KCr₄O₈ (I4/m), neutral Nᵢ, 26-atom cell; r²SCAN; maximum displacement of a host atom from its unrelaxed position: 1.071 Å